Simulation summary

[r²SCAN] Au1 F6 Na2 in P21/c: magnetic polarization J = 0.091 T
[r2SCAN+U] O24 P6 Sn2 Ti1 V3 in P1: magnetic polarization J = 0.12 T